First-principles data

r²SCAN run on Si4Ge3Sn (Cm, no. 8) finished: volume = 23.5 Å³ per atom
HISS run on inverse Heusler Mn2RuSn, biaxially strained by -1.5% in the (111) plane finished: volume = 15.7 Å³ per atom
MACE-MPA-0 (machine-learned potential) run on ZnCd4S2Te3 (R3m, no. 160) finished: volume = 31.0 Å³ per atom
r²SCAN run on CaZn3O4 (Amm2, no. 38) finished: volume = 13.7 Å³ per atom